DFT results

According to r²SCAN, Sc6NiAg2 in Amm2 has a density of electronic states at ε_F of 1.02 per eV per atom.
According to r²SCAN, Pd7SnSe2 in I4/mmm has a real permittivity ε′ at 633 nm of -5.3 and an imaginary dielectric function ε_2(633 nm) of 14.
At the r²SCAN level, CrAl4 in I4/m shows a ħω_p (intraband, unscreened) of 4.00 eV, a minimum unscreened ħω_p over polarizations of 3.87 eV, a lowest bulk plasmon energy of 16.85 eV, a plasmonic figure of merit −ε′/ε″ at 633 nm of 0.13, a solar energy absorption of an opaque layer of 34 % and a luminous transmittance T_lum for a 10 nm thin film of 15 %.
According to r2SCAN shifted to the HSE06 gap, RbSb(SO4)2 in R32 has a photon energy hν at the 1 per micron onset of direct absorption of 5.23 eV, a calculated absorption edge offset above E_g of 0.01 eV, a photon energy hν at the 10 per micron onset of direct absorption of 5.23 eV, an absorption coefficient at 589 nm from direct transitions of 0.00 per μm and an ideal solar conversion efficiency of a 0.5 micron thick PV cell without phonon-assisted absorption of 0.0 %.
According to r2SCAN shifted to the HSE06 gap, GaBF4 in I-42m has a n(E ⊥ c) at 589 nm of 1.54 and a c-axis refractive index at 589 nm of 1.55.
At the r²SCAN level, Ni4CoPdSe8 in F-43m shows a J_s of 0.012 T and a spin polarization of the density of states at the Fermi level of -48 %.
At the r²SCAN level, CaAg2Al in R-3m shows a CIELAB lightness L* of 82, a CIELAB a* (+ red, − green) of 7, a b* (CIELAB color) of 11 and a CIELAB chroma C* of 13.
According to r2SCAN + spin-orbit coupling, SrGeO3 in P-1 has a valence-band spin splitting of 0.00 meV, a valence-band spin-splitting strength α_v of 0.00 eV Å, a conduction band spin-splitting energy of 0.00 meV and a k-linear conduction-band spin-splitting coefficient of 0.00 eV Å.